InSc3Al2N6 (P3m1)
functional: PET-OMAD-S (machine-learned potential)
lowest zone-centre optic mode frequency (negative when imaginary): 49.14 1/cm

SrTiO3 (Amm2), ε_[100] = -0.8%, uniaxial
functional: DFT (PBEsol)
lowest zone-centre optic mode frequency (negative when imaginary): 97.18 1/cm
directionally averaged long-wavelength refractive index: 2.482
experiment: unstrained SrTiO3 (Pm-3m): refractive index = 2.41 (visible light)

Ga3AlAs4 (Cm)
functional: MACE-MPA-0 (machine-learned potential)
lowest zone-centre optic mode frequency (negative when imaginary): 63.22 1/cm

CsTi2P2 (I4/mmm)
functional: MACE-MPA-0 (machine-learned potential)
lowest zone-centre optic mode frequency (negative when imaginary): 67.13 1/cm

Ge3Sn (P-3m1), under biaxial strain of +1.6% in the (0001) plane, other dimensions fixed
functional: DFT (PBE)
lowest zone-centre optic mode frequency (negative when imaginary): 37.79 1/cm

HfSnO4 (Cmmm), +3% biaxial strain in the (001) plane
functional: DFT (PBEsol)
lowest zone-centre optic mode frequency (negative when imaginary): 120.3 1/cm
average high-frequency dielectric constant: 4.577
directionally averaged long-wavelength refractive index: 2.139

Pb4SeS3 (Pm-3m)
functional: DFT (PBEsol)
lowest zone-centre optic mode frequency (negative when imaginary): 34.82 1/cm

In2O3 (Pbcn)
functional: DFT (PBEsol)
lowest zone-centre optic mode frequency (negative when imaginary): 92.23 1/cm

cubic GaN, +1.5% biaxial strain parallel to (001)
functional: r2SCAN+D4
lowest zone-centre optic mode frequency (negative when imaginary): 536.3 1/cm
average high-frequency dielectric constant: 5.527
directionally averaged long-wavelength refractive index: 2.351
experiment: unstrained GaN (zinc blende, F-43m): electronic permittivity = 5.35 (single crystal, 300 K); unstrained GaN (zincblende, F-43m): refractive index = 2.5 (at 413 nm)

WNb3 (P4/mmm), +0.8% biaxial strain parallel to (100)
functional: DFT (PBEsol)
lowest zone-centre optic mode frequency (negative when imaginary): 147.5 1/cm

InAuTe (P63/mmc)
functional: optB88-vdW
lowest zone-centre optic mode frequency (negative when imaginary): -44.29 1/cm

PtIn2 (Fm-3m), -1% biaxial strain parallel to (001)
functional: PET-OMat-S (machine-learned potential)
lowest zone-centre optic mode frequency (negative when imaginary): 121.7 1/cm

HfSiSe (P4/nmm), +2% biaxial strain parallel to (001)
functional: PET-OMat-S (machine-learned potential)
lowest zone-centre optic mode frequency (negative when imaginary): 88.97 1/cm

hcp Hf (P6_3/mmc), under biaxial strain of +1.5% in the (10-10) plane, other dimensions fixed
functional: PET-OMAD-S (machine-learned potential)
lowest zone-centre optic mode frequency (negative when imaginary): 74.09 1/cm

GeSi2 (Imm2)
functional: DFT (r2SCAN)
lowest zone-centre optic mode frequency (negative when imaginary): 109.8 1/cm

AlCu2InO4 (P-3m1), -1.6% biaxial strain parallel to (0001)
functional: PBE+D3(BJ)
lowest zone-centre optic mode frequency (negative when imaginary): 37.23 1/cm